First-principles data

At the r2SCAN+rVV10 level, the etch step HF(g) → F (on 1 In) + H (on 1 O) (HF splitting its H-F bond, starting over Zn and O) on amorphous InGaZnO4 with an OH coverage of 6.9 nm⁻² (lateral cell area of 1.16 nm²) (remark: one patch of a glass that a learned potential made; the surface is metastable, as it has a lower form) shows a F-H separation at the saddle point (bond broken in the reaction) of 1.02 angstrom and a lower bound on the magnitude of the transition-state imaginary frequency of 55 cm-1.
At the r2SCAN+rVV10 level, the etch step HF(g) → F (on 1 W) + H (on 3 W) (HF breaking its H-F bond) on bare WC(0001), ending in W (0.88 nm² cell) shows a F-H separation at the saddle point (bond broken in the reaction) of 1.15 angstrom and a lower bound on the magnitude of the transition-state imaginary frequency of 901 cm-1.